Task: estimate the r2SCAN result for Al$_{3}$InO$_{6}$ (No. 146).
Answer: hole mass (harmonic mean over directions) 2.078 m_e

Task: estimate the PBE result for NbLi$_{2}$PO$_{6}$ (No. 146) (remark: doubtful).
Answer: hole mass (harmonic mean over directions) 3.008 m_e

Task: estimate the TPSS result for PtNa$_{2}$O$_{2}$ (No. 71) (+1.2% biaxial strain parallel to (001)) (remark: doubtful).
Answer: hole mass (harmonic mean over directions) 2.375 m_e

Task: estimate the GFN1-xTB (tight binding) result for SnSi$_{5}$C$_{6}$ (No. 8) (uniaxial [001] strain of +1.5%, laterally clamped).
Answer: hole mass (harmonic mean over directions) 1.262 m_e, energy relative to the unstrained cell 3.454 meV/atom and uniaxial stress, positive in tension 6.271 GPa

Task: estimate the PBE result for AlGaYN$_{3}$ (No. 156).
Answer: hole mass (harmonic mean over directions) 0.557 m_e

Task: estimate the PBEsol result for CuLiO (No. 67).
Answer: hole mass (harmonic mean over directions) 0.748 m_e

Task: estimate the r²SCAN+SOC result for HgBe3S2Se2 (Pmm2) (-1% biaxial strain in the (010) plane) (remark: doubtful).
Answer: hole mass (harmonic mean over directions) 0.676 m_e

Task: estimate the PBEsol result for ZnCdS$_{2}$ (No. 156) (+1.5% biaxial strain parallel to (11$\bar{2}$0)).
Answer: hole mass (harmonic mean over directions) 0.415 m_e, energy relative to the unstrained cell 3.096 meV/atom and mean in-plane stress, positive in tension 1.642 GPa

Q: What does PBE give for W$_{4}$S$_{7}$Se (No. 156) (at 0.5 gigapascals)?
A: The hole mass (harmonic mean over directions) is 0.771 m_e.

Task: estimate the PBE+U result for CuAuRe2O8 (I-4).
Answer: hole mass (harmonic mean over directions) 1.949 m_e

Q: What does PBE give for CdSnO3 (C2/m) (-1.2% uniaxial strain along [010]) (remark: doubtful)?
A: The hole mass (harmonic mean over directions) is 1.314 m_e.

Task: estimate the PBE result for GeHf$_{2}$O$_{6}$ (No. 21) ((100) in-plane biaxial strain of +2%, no out-of-plane cell relaxation) (remark: doubtful).
Answer: hole mass (harmonic mean over directions) 2.857 m_e

Task: estimate the optB88-vdW result for ZnMgSi$_{2}$O$_{6}$ (No. 8) (under uniaxial strain of +2% in the [010] direction) (remark: doubtful).
Answer: hole mass (harmonic mean over directions) 2.381 m_e

Q: What does LDA give for CdHg2Zn5S8 (Pm)?
A: The hole mass (harmonic mean over directions) is 0.321 m_e.

Task: estimate the LDA result for SnCdGe$_{2}$O$_{7}$ (No. 5) (under uniaxial strain of -1% in the [100] direction).
Answer: hole mass (harmonic mean over directions) 2.634 m_e

Q: What does r2SCAN give for MgZnO2 (Pmc21) (-1.6% uniaxial strain along [100]) (remark: doubtful)?
A: The hole mass (harmonic mean over directions) is 1.153 m_e.